Calculated properties

Q: What does r2SCAN ΔSCF on r2SCAN+rVV10 geometries give for a surface Hf atom (bonded to 6 O, and to N of the adsorbate; 1.7 Å below the adsorbate-free surface's top heavy atom) beside intact adsorbed NH on OH-terminated m-HfO2(-111) (terminal OH: 2.3 nm⁻², bridging OH: 2.3 nm⁻²) (surface coverage 0.76 nm⁻²) (remark: its lab check passed, but had no case like this; less sure for a transition metal in a compound)?
A: The ΔBE(Hf 4f7/2) vs. the substrate peak is -0.10 eV, the Hf 4f7/2 core-level shift excluding final-state screening, relative to the same line of the substrate is -0.25 eV and the screening component of the substrate-referenced hafnium 4f7/2 binding-energy shift is 0.15 eV.

Task: estimate the LAK on r2SCAN geometries result for an H atom (neighbours Zn at 1.64 Å (which has 3 O), Zn at 1.80 Å (3 O); nearest O at 2.85 and 2.92 Å) at an O vacancy holding one H (charge 0; as H on metal; the missing O was bonded to 1 In and 3 Zn; nearest metals Zn at 1.8 Å, Zn at 2.3 Å, Zn at 2.3 Å, In at 3.1 Å and Zn at 3.6 Å) in amorphous In-Ga-Zn oxide (In:Ga:Zn = 2:1:2) (remark: not checked against measurements; a learned potential made the glass; this form is never the stable one in HSE06).
Answer: one-third of the trace of the ¹H hyperfine tensor 76.3 MHz, smallest-magnitude eigenvalue of the ¹H hyperfine matrix 73.0 MHz, ¹H HFCC (intermediate-magnitude principal component) 73.9 MHz and largest-magnitude principal value of the ¹H hyperfine tensor 81.9 MHz